DFT results

trigonal cobalt bromide (CoBr2) in P-3m1 by r²SCAN => strain at the best simple match to hexagonal BN(0001) that keeps its symmetry 15.6 %